Calculated properties

Crystal  Space group  Method  Remark  Result  lab value
LiScS2  C2  DFT-r2SCAN  -  volumetric mass density 2.71 g/cm^3; energy above the convex hull of competing phases 18 meV per atom; cohesive energy per atom 4.88 eV/atom  -
alpha-barium metaborate  -  DFT-r2SCAN  -  volumetric mass density 3.72 g/cm^3; energy above the convex hull of competing phases -16 meV per atom; cohesive energy per atom 6.58 eV/atom  BaB2O4 (β, R3c): density = 3.85 g/cm³ (298 K)
Dy2Au3Si3  Amm2  DFT-r2SCAN  4f levels left out  theoretical band gap E_g 0.00 eV  -
PBrCl4  P-43m  r²SCAN+D4  -  volume per atom 32.3 Å3/atom  -
Cs2SnI2Br4  I4/mmm  DFT-r2SCAN  -  magnetization M 0.00 μB per atom  -
NaIn2  P63/mmc  DFT-r2SCAN  -  volume per atom 26.5 Å3/atom  -
hexagonal elpasolite Cs2NaAlF6  R-3m  DFT-HSE06  -  theoretical E_g^dir 9.23 eV  -
CaSiH6  C2/c  DFT-PBE  -  volume per atom 8.7 Å3/atom  -
HfGeBr6  R-3  HSE06+D3  -  theoretical E_g^dir 3.00 eV; volumetric mass density 5.28 g/cm^3; energy above the convex hull of competing phases 29 meV per atom  -
Li5Ge2  Immm  DFT-PBE  -  magnetization M 0.00 μB per atom  -
Ba2VO4  I4/mmm  r²SCAN+U  -  theoretical band gap E_g 1.18 eV  -
CsLiMn2As2  P4/nmm  r²SCAN+rVV10  -  E(lowest non-altermagnetic order) − E(lowest altermagnetic order) 0.4 meV per magnetic atom; mean altermagnetic spin-splitting energy ⟨ΔE⟩ 0.070 eV; largest altermagnetic splitting between spin-up and spin-down bands 0.23 eV  -
NiSbO4  I41md  r²SCAN+U  -  highest magnetic moment on any atom 1.23 μ_B; net magnetization 0.18 T; Fermi-level spin polarization magnitude 100 %; min(E_non-FM) − E_FM 67 meV per magnetic atom  -
CsCuCd2Se3  Ama2  DFT-HSE06  -  heat of formation -0.78 eV/atom  -
CaRe2O8  I-4  DFT-r2SCAN  -  heat of formation -2.14 eV/atom  -
Na4Al3Si3O12(O2)  C2  DFT-PBEsol  -  volume per atom 14.4 Å3/atom  -
silver copper selenide  P4/nmm  DFT-HSE06  -  theoretical band gap E_g 0.00 eV  -
Pb2ZnTeO6  C2/m  DFT-r2SCAN  -  volume per atom 12.9 Å3/atom  -
HoScO2Br2  P4mm  r²SCAN+rVV10  -  volume per atom 18.9 Å3/atom  -
Mg2Mn3CrO8  P-1  DFT-r2SCAN  the magnetic order is undecided  highest magnetic moment on any atom 3.26 μ_B; net magnetization 0.08 T; min(E_non-FM) − E_FM -39.1 meV per magnetic atom  -
HfVF6  R-3  r²SCAN+U  -  volumetric mass density 4.43 g/cm^3; energy above the convex hull of competing phases -1 meV per atom  -
Gd2GeWO8  I-4  DFT-r2SCAN  -  highest magnetic moment on any atom 6.89 μ_B; net magnetization 0.00 T; min(E_non-FM) − E_FM -1 meV per magnetic atom  -
Cr3RhN  Pm-3m  DFT-r2SCAN  -  volume per atom 12.1 Å3/atom  -
V4MnRu4Sn  R-3m  DFT-r2SCAN  -  volumetric mass density 9.29 g/cm^3; cohesive energy per atom 5.29 eV/atom; N(E_F) 1.09 per eV per atom  -